Formula, Symmetry, System, Method, Result
cotunnite-type calcium hydride, -, "Ca(2p) photoemission peak, reference: calcium, in space group 225", DFT-r2SCAN, BE relative to the VBM 344.65 eV; binding energy shift ΔE_B -1.55 eV; core-level shift in the initial-state approximation -3.47 eV; screening correction to the initial-state core-level shift 1.92 eV
γ-nickel(II) orthosilicate, -, Si(2p3/2) photoemission peak, r²SCAN+U, BE relative to the VBM 101.82 eV
Sr4Ti3O10, I4/mmm, Ti 2p3/2 core level, DFT-HSE06, BE relative to the VBM 455.45 eV
B1 scandium mononitride, -, "Sc(2p) photoemission peak, reference: scandium, in space group 194", DFT-r2SCAN, BE relative to the VBM 398.54 eV; binding energy shift ΔE_B 0.24 eV; core-level shift in the initial-state approximation -1.49 eV; screening correction to the initial-state core-level shift 1.73 eV
SrZrO3 (strontium zirconium oxide), P4/mbm, "O(1s) photoemission peak, reference: IrO2, in space group 136", DFT-r2SCAN, BE relative to the VBM 527.64 eV; binding energy shift ΔE_B -2.36 eV; core-level shift in the initial-state approximation -3.89 eV; screening correction to the initial-state core-level shift 1.54 eV
SrBi2Ta2O9 (SBT), I4/mmm, "Sr(3d) photoemission peak, reference: strontium, in space group 225", DFT-r2SCAN, BE relative to the VBM 131.24 eV; binding energy shift ΔE_B -2.96 eV; core-level shift in the initial-state approximation -4.53 eV; screening correction to the initial-state core-level shift 1.57 eV
BaCu2SnS4 (copper barium tin sulfide), P3_121, "Cu(2p) photoemission peak, reference: copper, in space group 225", DFT-r2SCAN, BE relative to the VBM 932.25 eV; binding energy shift ΔE_B -0.45 eV; core-level shift in the initial-state approximation -1.44 eV; screening correction to the initial-state core-level shift 1.00 eV
Y3SbO7, Cmcm, Sb(3d5/2) photoemission peak, DFT-HSE06, BE relative to the VBM 525.06 eV
BaAgTeF, P4/nmm, F(1s) photoemission peak, DFT-HSE06, BE relative to the VBM 683.05 eV
CdZn2S3, Cc, S(2p3/2) photoemission peak, DFT-HSE06, BE relative to the VBM 160.18 eV
ordered Mg0.75Zn0.25O, Cm, "Mg(2p) photoemission peak, reference: magnesium, in space group 194", DFT-r2SCAN, BE relative to the VBM 47.59 eV; binding energy shift ΔE_B -1.91 eV; core-level shift in the initial-state approximation -4.27 eV; screening correction to the initial-state core-level shift 2.36 eV
chalcopyrite silver aluminum diselenide, -, Al(2p3/2) photoemission peak, DFT-HSE06, BE relative to the VBM 73.15 eV
scheelite-type BaWO4, I41/a, Ba 3d5/2 core level, DFT-HSE06, BE relative to the VBM 772.64 eV
ScGa3N4, Cm, "Ga 2p core level, reference: gallium, in space group 64", DFT-r2SCAN, BE relative to the VBM 1115.31 eV; binding energy shift ΔE_B -1.09 eV; core-level shift in the initial-state approximation -2.49 eV; screening correction to the initial-state core-level shift 1.40 eV
C14H18Ag2I4N2, P-1, "I(3d) photoemission peak, reference: PbI2, in space group 164", DFT-r2SCAN, BE relative to the VBM 617.87 eV; binding energy shift ΔE_B 0.17 eV; core-level shift in the initial-state approximation -0.28 eV; screening correction to the initial-state core-level shift 0.46 eV
dehydroxylated pyrophyllite (Al2Si4O11), -, O(1s) photoemission peak, DFT-HSE06, BE relative to the VBM 528.99 eV
AgMg2AlSe4, I-42m, "Al 2p core level, reference: aluminium, in space group 225", DFT-r2SCAN, BE relative to the VBM 73.19 eV; binding energy shift ΔE_B 0.49 eV; core-level shift in the initial-state approximation -0.57 eV; screening correction to the initial-state core-level shift 1.06 eV
SrAg2P4O12, P4/nbm, Ag(3d5/2) photoemission peak, DFT-HSE06, BE relative to the VBM 364.23 eV
ordered In0.25Al0.75P, P-43m, In(3d5/2) photoemission peak, DFT-HSE06, BE relative to the VBM 440.75 eV
perovskite SrBiO3, -, Sr(3d5/2) photoemission peak, DFT-HSE06, BE relative to the VBM 130.88 eV
InAlSb2, I-42d, "In 3d core level, reference: indium, in space group 139", DFT-r2SCAN, BE relative to the VBM 444.05 eV; binding energy shift ΔE_B 0.15 eV; core-level shift in the initial-state approximation -0.28 eV; screening correction to the initial-state core-level shift 0.43 eV
Bi2O3, P-421c, "Bi 4f core level, reference: bismuth, in space group 166", DFT-r2SCAN, BE relative to the VBM 156.97 eV; binding energy shift ΔE_B -0.03 eV; core-level shift in the initial-state approximation -1.20 eV; screening correction to the initial-state core-level shift 1.18 eV
ordered LiTa0.5Nb0.5O3, R3, "Nb(3d) photoemission peak, reference: niobium, in space group 229", DFT-r2SCAN, BE relative to the VBM 204.50 eV; binding energy shift ΔE_B 2.20 eV; core-level shift in the initial-state approximation 0.37 eV; screening correction to the initial-state core-level shift 1.83 eV
ordered Ba0.875Sr0.125TiO3, I4mm, Ti(2p3/2) photoemission peak, DFT-HSE06, BE relative to the VBM 455.54 eV